DFT results

MgVSiO4 in P4122
functional: r2SCAN+U
largest site-resolved magnetic moment: 2.15 μB
μ_0M_s: 0.00 T
energy change from FM to the most stable non-FM ordering: -221 meV per magnetic atom